Computed values

DFT-r2SCAN predicts that the (100) surface of LaOs4B4 in P42/n (ending in B over B and Os) has a directionally averaged tensile surface stress of -0.7 N/m.
DFT-r2SCAN gives Ti₁₀Si₇(0001) surface in P-31m, No. 162 (terminated by half a plane of Ti₂Si, with 3 Si beneath) a directionally averaged tensile surface stress of 2.8 N/m.
DFT-r2SCAN gives Rh₅Ge₃(100) surface in Pbam, No. 55 (terminated by 2 Rh, with Ge beneath) a directionally averaged tensile surface stress of 1.4 N/m.
DFT-r2SCAN predicts that AlB₂(10-11) surface in P6/mmm, No. 191 (B-terminated, with Al beneath) has a directionally averaged tensile surface stress of 3.4 N/m.
DFT-r2SCAN predicts that V₅Ga₂C₃(01-12) surface in R-3m, No. 166 (Ga-terminated, with V, V, C and VC beneath) has a directionally averaged tensile surface stress of 2.0 N/m.
DFT-r2SCAN predicts that LaMg₅Ir₂(010) surface in Immm, No. 71 (terminated by 2 Mg, with LaMgIr₂ beneath) has a directionally averaged tensile surface stress of 1.4 N/m.
DFT-r2SCAN predicts that monoclinic AgSCN(10-1) surface (terminated by half a plane of Ag₂N₂, with C beneath) has a directionally averaged tensile surface stress of 0.2 N/m.
DFT-r2SCAN predicts that Ag(110) surface (Ag-terminated, with Ag beneath) has a directionally averaged tensile surface stress of 0.7 N/m.
DFT-r2SCAN predicts that CoV₂S₄(100) surface in C2/m, No. 12 (terminated by half a plane of Co, with S beneath) has a directionally averaged tensile surface stress of -0.3 N/m.
DFT-r2SCAN gives Zr₂Pd₂Au(100) surface in Cmcm, No. 63 (Pd-terminated, with Zr beneath) a directionally averaged tensile surface stress of 3.6 N/m.
r2SCAN+rVV10 predicts that ZrS₃(170) surface in Cmcm, No. 63 (S-terminated, with S, S, Zr, S and Zr beneath) has a directionally averaged tensile surface stress of 0.2 N/m.
DFT-r2SCAN gives Tb₄N₂Se₃(001) surface in C2/m, No. 12 (terminated by half a plane of Se, with Tb beneath) (remark: 4f levels left out) a directionally averaged tensile surface stress of 0.2 N/m.
DFT-r2SCAN predicts that the (310) surface of YZr4N4 in I4/m (ending in YZr4N4 over YZr4N4) has a directionally averaged tensile surface stress of 3.3 N/m.
DFT-r2SCAN gives Ti₄InN(010) surface in Cmcm, No. 63 (terminated by 2 Ti, with TiInN beneath) a directionally averaged tensile surface stress of 1.6 N/m.
DFT-r2SCAN gives Fe₇Co(101) surface in P4/mmm, No. 123 (terminated by half a plane of Fe, with 2 Fe and FeCo beneath) a directionally averaged tensile surface stress of 1.5 N/m.
DFT-r2SCAN gives K₄Ti₃S₁₄(20-1) surface in C2/c, No. 15 (terminated by half a plane of K₂S₄, with S, Ti, S, S, S, K, S, Ti, S, K, S, S, S, Ti, S, K₂S₄ and S beneath) a directionally averaged tensile surface stress of 0.3 N/m.
DFT-r2SCAN gives BaN₂(10-1) surface in C2/c, No. 15 (BaN₂-terminated, with BaN₂ beneath) a directionally averaged tensile surface stress of 0.8 N/m.
r2SCAN+rVV10 predicts that rock-salt LaBi(111) surface (terminated by half a plane of La, with Bi beneath) has a directionally averaged tensile surface stress of -0.3 N/m.
r2SCAN+U+rVV10 gives NaMo₆Cl₁₃(100) surface in P-1, No. 2 (Na-terminated, with Cl beneath) a directionally averaged tensile surface stress of 0.0 N/m.
DFT-r2SCAN predicts that the (001) surface of Pd3Be in Cmcm (ending in Pd over PdBe) has a directionally averaged tensile surface stress of 1.5 N/m.
DFT-r2SCAN predicts that MgGa₅O₈(310) surface in F-43m, No. 216 (terminated by half a plane of Ga₂O₄, with 2 O beneath) has a directionally averaged tensile surface stress of 2.6 N/m.
DFT-r2SCAN predicts that the (111) surface of FeCoB in Fmmm (ending in Fe over B) has a directionally averaged tensile surface stress of 2.7 N/m.
r2SCAN+rVV10 predicts that SrCaMgSbP(130) surface in Cmc2₁, No. 36 (Ca-terminated, with Mg beneath) has a directionally averaged tensile surface stress of 0.4 N/m.
DFT-r2SCAN gives Ca₂YIrO₆(010) surface in P2₁/c, No. 14 (O-terminated, with O and Ca beneath) a directionally averaged tensile surface stress of 0.2 N/m.